| compound | space group | theory | result |
|---|---|---|---|
| Ba2CaGa2 | R-3m, #166 | DFT-r2SCAN | interband contribution to ε2 at 0.5 eV 24; interband contribution to ε2 at 0.75 eV 19; interband contribution to ε2 at 1 eV 18; interband contribution to ε2 at 1.25 eV 19; interband contribution to ε2 at 1.5 eV 22; interband contribution to ε2 at 2 eV 14 |
| Cu2InSn | Amm2 | DFT-r2SCAN | interband contribution to ε2 at 3 eV 11; interband contribution to ε2 at 5 eV 4.9 |
| LaB6 | Pm-3m, #221 | DFT-r2SCAN | interband contribution to ε2 at 0.5 eV 6.3; interband contribution to ε2 at 0.75 eV 1.4; interband contribution to ε2 at 1 eV 0.55; interband contribution to ε2 at 1.25 eV 0.30; interband contribution to ε2 at 1.5 eV 0.22; interband contribution to ε2 at 2 eV 1.1 |
| Pu3Pb | Pm-3m, #221 | DFT-r2SCAN | interband contribution to ε2 at 0.5 eV 32; interband contribution to ε2 at 0.75 eV 29; interband contribution to ε2 at 1 eV 34; interband contribution to ε2 at 1.25 eV 30; interband contribution to ε2 at 1.5 eV 31; interband contribution to ε2 at 2 eV 27 |
| TiPdSb | F-43m, #216 | DFT-r2SCAN | interband contribution to ε2 at 3 eV 21; interband contribution to ε2 at 5 eV 9.4 |
| Mg4Zr | I4/mmm, #139 | DFT-r2SCAN | interband contribution to ε2 at 3 eV 9.2; interband contribution to ε2 at 5 eV 1.9 |
| CaNi2Al9 | I41/amd, #141 | DFT-r2SCAN | interband contribution to ε2 at 0.5 eV 122; interband contribution to ε2 at 0.75 eV 104; interband contribution to ε2 at 1 eV 66; interband contribution to ε2 at 1.25 eV 52; interband contribution to ε2 at 1.5 eV 43; interband contribution to ε2 at 2 eV 28 |
| V2IrC | R3m, #160 | DFT-r2SCAN | interband contribution to ε2 at 3 eV 17; interband contribution to ε2 at 5 eV 12 |
| CaPtP | P213 | DFT-r2SCAN | interband contribution to ε2 at 3 eV 12; interband contribution to ε2 at 5 eV 4.8 |
| Ti3Si4 | Cmcm, #63 | DFT-r2SCAN | interband contribution to ε2 at 3 eV 17; interband contribution to ε2 at 5 eV 14 |
| Mg6Ni7Al16 | Fm-3m, #225 | DFT-r2SCAN | interband contribution to ε2 at 3 eV 17; interband contribution to ε2 at 5 eV 8.2 |
| YPt4In4 | P63/mmc, #194 | DFT-r2SCAN | interband contribution to ε2 at 0.5 eV 54; interband contribution to ε2 at 0.75 eV 36; interband contribution to ε2 at 1 eV 26; interband contribution to ε2 at 1.25 eV 17; interband contribution to ε2 at 1.5 eV 18; interband contribution to ε2 at 2 eV 16 |
| WMo | P4/nmm | DFT-r2SCAN | interband contribution to ε2 at 3 eV 24; interband contribution to ε2 at 5 eV 26 |
| Sc3VO | P4/mmm, #123 | DFT-r2SCAN | interband contribution to ε2 at 3 eV 12; interband contribution to ε2 at 5 eV 6.1 |
| Sr2Ru2Rh3B4 | Fmmm | DFT-r2SCAN | interband contribution to ε2 at 0.5 eV 48; interband contribution to ε2 at 0.75 eV 30; interband contribution to ε2 at 1 eV 18; interband contribution to ε2 at 1.25 eV 20; interband contribution to ε2 at 1.5 eV 21; interband contribution to ε2 at 2 eV 13 |
| Mg3AgZn8 | R3m | DFT-r2SCAN | interband contribution to ε2 at 0.5 eV 41; interband contribution to ε2 at 0.75 eV 56; interband contribution to ε2 at 1 eV 72; interband contribution to ε2 at 1.25 eV 53; interband contribution to ε2 at 1.5 eV 43; interband contribution to ε2 at 2 eV 41 |
| MnNi5Te | P4/mmm, #123 | DFT-r2SCAN | interband contribution to ε2 at 0.5 eV 94; interband contribution to ε2 at 0.75 eV 62; interband contribution to ε2 at 1 eV 58; interband contribution to ε2 at 1.25 eV 46; interband contribution to ε2 at 1.5 eV 40; interband contribution to ε2 at 2 eV 22 |
| Pt2AuZn | R-3m, #166 | DFT-r2SCAN | interband contribution to ε2 at 0.5 eV 40; interband contribution to ε2 at 0.75 eV 46; interband contribution to ε2 at 1 eV 27; interband contribution to ε2 at 1.25 eV 19; interband contribution to ε2 at 1.5 eV 19; interband contribution to ε2 at 2 eV 13 |
| ZnIn | P21/m, #11 | DFT-r2SCAN | interband contribution to ε2 at 0.5 eV 58; interband contribution to ε2 at 0.75 eV 52; interband contribution to ε2 at 1 eV 39; interband contribution to ε2 at 1.25 eV 29; interband contribution to ε2 at 1.5 eV 36; interband contribution to ε2 at 2 eV 31 |
| LiPdAl2 | Fm-3m, #225 | DFT-r2SCAN | interband contribution to ε2 at 3 eV 17; interband contribution to ε2 at 5 eV 5.5 |
| Sn3Te2Se | P-3m1, #164 | r²SCAN+rVV10 | interband contribution to ε2 at 3 eV 17; interband contribution to ε2 at 5 eV 2.6 |
| ZnGa | P4/mmm, #123 | DFT-r2SCAN | interband contribution to ε2 at 0.5 eV 21; interband contribution to ε2 at 0.75 eV 36; interband contribution to ε2 at 1 eV 22; interband contribution to ε2 at 1.25 eV 25; interband contribution to ε2 at 1.5 eV 41; interband contribution to ε2 at 2 eV 24 |
| BaMgZn2 | Pnma, #62 | DFT-r2SCAN | interband contribution to ε2 at 0.5 eV 95; interband contribution to ε2 at 0.75 eV 60; interband contribution to ε2 at 1 eV 37; interband contribution to ε2 at 1.25 eV 26; interband contribution to ε2 at 1.5 eV 21; interband contribution to ε2 at 2 eV 14 |
| LaYAu4 | P4/mmm, #123 | DFT-r2SCAN | interband contribution to ε2 at 3 eV 10; interband contribution to ε2 at 5 eV 7.9 |
| As8Te9 | R-3m, #166 | r²SCAN+rVV10 | interband contribution to ε2 at 0.5 eV 31; interband contribution to ε2 at 0.75 eV 46; interband contribution to ε2 at 1 eV 65; interband contribution to ε2 at 1.25 eV 74; interband contribution to ε2 at 1.5 eV 85; interband contribution to ε2 at 2 eV 61 |
| YPdSn2 | P4/nmm, #129 | DFT-r2SCAN | interband contribution to ε2 at 0.5 eV 64; interband contribution to ε2 at 0.75 eV 61; interband contribution to ε2 at 1 eV 59; interband contribution to ε2 at 1.25 eV 43; interband contribution to ε2 at 1.5 eV 23; interband contribution to ε2 at 2 eV 11 |
| La3Pd2Si2N3 | I4/mmm | DFT-r2SCAN | interband contribution to ε2 at 0.5 eV 18; interband contribution to ε2 at 0.75 eV 6.7; interband contribution to ε2 at 1 eV 7.2; interband contribution to ε2 at 1.25 eV 6.9; interband contribution to ε2 at 1.5 eV 9.6; interband contribution to ε2 at 2 eV 5.2 |
| CaPt3Al6 | P21/m | DFT-r2SCAN | interband contribution to ε2 at 3 eV 10; interband contribution to ε2 at 5 eV 7.8 |
| Cu3SbTe4 | I-42m, #121 | r²SCAN+rVV10 | interband contribution to ε2 at 0.5 eV 25; interband contribution to ε2 at 0.75 eV 17; interband contribution to ε2 at 1 eV 9.1; interband contribution to ε2 at 1.25 eV 6.4; interband contribution to ε2 at 1.5 eV 6.9; interband contribution to ε2 at 2 eV 13 |
| Cu2SiSe3 | Imm2 | DFT-r2SCAN | interband contribution to ε2 at 3 eV 6.4; interband contribution to ε2 at 5 eV 5.7 |
| NiAuSn | Pnma | DFT-r2SCAN | interband contribution to ε2 at 3 eV 14; interband contribution to ε2 at 5 eV 6.5 |
| Y3Zn2Si4 | C2/m, #12 | DFT-r2SCAN | interband contribution to ε2 at 0.5 eV 23; interband contribution to ε2 at 0.75 eV 20; interband contribution to ε2 at 1 eV 24; interband contribution to ε2 at 1.25 eV 23; interband contribution to ε2 at 1.5 eV 24; interband contribution to ε2 at 2 eV 25 |